DFT results

crystal; system; functional; remark; result
the reaction SiF(CH3)2* → Si(CH3)2* + F* on W(110); -; rev-vdW-DF2; not checked against measurements; energy change of the surface reaction, each species adsorbed on its own 0.08 eV
Si2N2O in the amorphous state; reaction Si-O + H2 → Si-H + H-O of one molecule with one Si-O bond, scissile bond of 1.63 Å chosen to give a low-energy transition structure, attacked Si center bearing 3 O and 1 N, departing O 2-fold coordinated by Si with a bond angle of 120°; r2SCAN+rVV10; "this method missed its lab check on reaction energies; a learned potential made the glass; the attacked bond doesn't fully break"; ΔE_rxn (vs. free molecule + empty glass, negative = favourable) 0.39 eV
amorphous Si3N4 film surface with NH2 and NH site densities of 4.3 and 4.3 nm⁻², respectively; "reaction Ru(dmbd)(CO)3 → Ru(dmbd)(CO)2* + CO (Ru(dmbd)(CO)3 = tricarbonyl(2,3-dimethylbutadiene)ruthenium) at a full inhibitor layer of acetylacetone (enol) (bound by Hacac + NH2* → C5H7O2* + NH3; 3.4 per nm²), less one molecule per cell,, in-plane cell area 1.16 nm²"; ωB97M-V//r2SCAN+rVV10; "not checked against measurements; a spectator ligand has slipped on or left its metal; its edge-sharing tetrahedra may be unusually reactive; one patch of a glass that a learned potential made; the slab has a lower form"; reaction energy between isolated reactants and isolated products 1.92 eV
AlN(0001) with a mixed 3:1 NH2:NH3 termination, one group on every top Al atom; reaction N-H* + Ru(dmbd)(CO)3 → N-Ru(CO)3(dmbd·H)* (Ru(dmbd)(CO)3 = tricarbonyl(2,3-dimethylbutadiene)ruthenium), in-plane cell area 1.00 nm²; rev-vdW-DF2//r2SCAN+rVV10; "not checked against measurements; includes a surface proton's move; the polar slab has an unscreened field"; energy of the adsorbed products relative to the separated reactants 1.90 eV